Computed values

r²SCAN ΔSCF on r²SCAN+rVV10 geometries run on (001)-oriented monoclinic HfO2 after surface hydroxylation (7.6 × 10¹⁴ OH/cm² in bridging sites), surface Hf atom (bonded to 6 O, and to Br of the adsorbate; 1.1 Å below the adsorbate-free surface's top heavy atom) beside reacted HBr (split into Br (on Hf) and H (on O)), surface coverage 0.95 nm⁻² (remark: its lab check passed, but had no case like this; other products may be lower; less sure for a transition metal in a compound) finished: ΔEB(Hf 4f7/2) relative to the substrate line = 0.32 eV, initial-state part of BE(Hf 4f7/2) − BE(substrate Hf 4f7/2) = 0.20 eV, Hf 4f7/2 final-state shift vs. the substrate line = 0.12 eV